According to PBEsol+D3(BJ), Rb2KCu3P2 (R-3m, rhombohedral) has an electron effective mass of 0.49 mₑ.

According to optB88-vdW, C22H24S2 (P-1, triclinic) (at a pressure of 1.5 GPa) (remark: doubtful) has an electron effective mass of 4.64 mₑ.

According to HSE06, CdSnO3 (R-3, rhombohedral) (at a pressure of 10 GPa) has an electron effective mass of 0.23 mₑ.

At the r2SCAN level, K2CuC2O6 (Fdd2) (remark: doubtful) shows an electron effective mass of 8.07 mₑ.

According to r2SCAN, Fr2AsOF5 (I4mm, tetragonal) has an electron effective mass of 0.66 mₑ.

At the PBEsol level, Mg4CdHgZn2Se8 (Pm, monoclinic) shows an electron effective mass of 0.11 mₑ.

According to r2SCAN, 1:2 ordered perovskite Ba3NiNb2O9 ([11-20] axis strained uniaxially by -2.25%) (remark: doubtful) has an electron effective mass of 1.22 mₑ.

According to LDA, V2Se3SH2 (R3m) has an electron effective mass of 0.86 mₑ.

According to N12, Lu2ScAlO6 (C2/m, monoclinic) has an electron effective mass of 0.63 mₑ.

According to HISS, La2CCl2 (P-3m1, trigonal) has an electron effective mass of 0.53 mₑ.

According to r2SCAN+D3(BJ), C2N2Te (Cmce, orthorhombic) has an electron effective mass of 1.32 mₑ.

According to r2SCAN-L, HfSn2SiO8 (Pmmm, orthorhombic) has an electron effective mass of 0.31 mₑ.

According to GAM, InGaAl3Sb5 (Cm, monoclinic) ((001) in-plane biaxial strain of +0.8%) (remark: doubtful: the gap is so narrow that the bands may be inverted) has an electron effective mass of 0.02 mₑ.

At the HLE16 level, Hf2RuPdAs2 (I-42d, tetragonal) shows an electron effective mass of 0.16 mₑ.

At the optB88-vdW level, Rb2TeCl4Br2 (I4/mmm, tetragonal) shows an electron effective mass of 0.47 mₑ.

According to r2SCAN+D3(BJ)-ATM, C4H10N2O4 (P212121, orthorhombic) ((001) in-plane biaxial strain of -1%) has an electron effective mass of 3.21 mₑ.

At the AM05 level, CaC2 (I4/mmm, tetragonal) ((001) in-plane biaxial strain of +4.5%) shows an electron effective mass of 0.46 mₑ.

At the PBEsol level, Fr2NiF6 (Fm-3m, cubic) shows an electron effective mass of 5.15 mₑ.

At the r2SCAN level, Cd4SSe2Te (I-42m) shows an electron effective mass of 0.10 mₑ.

According to SCAN+rVV10, K2PbHfSe4 (P2/m, monoclinic) (remark: doubtful) has an electron effective mass of 0.56 mₑ.

At the vdW-DF3-opt1 level, C4Cl6 (C2/m, monoclinic) shows an electron effective mass of 1.46 mₑ.

At the HSE06 level, Ba2MnP2O8 (C2/m, monoclinic) ((001) in-plane biaxial strain of +1.6%) shows an electron effective mass of 0.87 mₑ.

According to LDA, PbSiCl6 (Fm-3m, cubic) has an electron effective mass of 0.30 mₑ.

According to r2SCAN, Cd3Zn2STe4 (Cm, monoclinic) (at a pressure of 1 GPa) has an electron effective mass of 0.11 mₑ.